{"formula": "CaMgY2(110) surface", "sg": "P4/mmm", "case": "slab thickness = 10.6 Å", "xc": "vdW-DF3-opt2", "remark": "doubtful: it includes the strain energy of another functional's geometry", "E_surf [J m-2]": 0.89}
{"formula": "CdMg2Te5Zn2(100) surface", "sg": "I-4m2", "case": "slab thickness = 4.4 Å", "xc": "TM", "remark": "doubtful: it includes the strain energy of another functional's geometry", "E_surf [J m-2]": 0.32}
{"formula": "rutile-type O2Ru(100) surface", "case": "slab thickness = 11.2 Å", "xc": "DFT (r2SCAN)", "E_surf [J m-2]": 1.75}
{"formula": "FeSSe(001) surface", "sg": "P213", "case": "slab thickness = 13.8 Å", "xc": "DFT (r2SCAN)", "E_surf [J m-2]": 1.03}
{"formula": "Ag8Ge(100) surface", "sg": "I4/mmm", "case": "slab thickness = 4.3 Å", "xc": "DFT (r2SCAN)", "E_surf [J m-2]": 1.06}
{"formula": "Pt2CuAl", "sg": "I4/mmm", "case": "(100) surface, 4.0 Å film", "xc": "DFT-PBEsol", "E_surf [J m-2]": 2.11}
{"formula": "TiCoAl2", "sg": "R3m", "case": "(11-20) surface, 8.5 Å film", "xc": "DFT-PBEsol", "E_surf [J m-2]": 1.45}
{"formula": "KMnTe2(100) surface", "sg": "I-4m2", "case": "slab thickness = 8.5 Å", "xc": "DFT (r2SCAN)", "E_surf [J m-2]": 0.29}
{"formula": "Ga2IrLa5(010) surface", "sg": "Pbam", "case": "slab thickness = 18.1 Å", "xc": "SOGGA", "remark": "doubtful: it includes the strain energy of another functional's geometry", "E_surf [J m-2]": 0.91}
{"formula": "Mg2P4SiSn(100) surface", "sg": "I-4", "case": "slab thickness = 11.6 Å", "xc": "r2SCAN+rVV10", "E_surf [J m-2]": 1.16}
{"formula": "Cd4S5Sn(100) surface", "sg": "I4/mmm", "case": "slab thickness = 7.7 Å", "xc": "MACE-MPA-0 (machine-learned potential)", "E_surf [J m-2]": 0.36}
{"formula": "orthorhombic FeS2(100) surface", "case": "slab thickness = 8.8 Å", "xc": "DFT (r2SCAN)", "E_surf [J m-2]": 2.05}
{"formula": "CCrGaTa(11-20) surface", "sg": "P-3m1", "case": "slab thickness = 7.5 Å", "xc": "DFT-PBEsol", "E_surf [J m-2]": 2.71}
{"formula": "GaSc(100) surface", "sg": "Cmcm", "case": "slab thickness = 11.9 Å", "xc": "HISS", "remark": "doubtful: it includes the strain energy of another functional's geometry", "E_surf [J m-2]": 1.72}
{"formula": "Pt6SiY2(100) surface", "sg": "C2/m", "case": "slab thickness = 9.3 Å", "xc": "PET-MAD-S 1.6 (machine-learned potential)", "E_surf [J m-2]": 1.61}
{"formula": "BaMnP2Se8(10-10) surface", "sg": "P-3", "case": "slab thickness = 15.8 Å", "xc": "DFT-PBEsol", "E_surf [J m-2]": 0.18}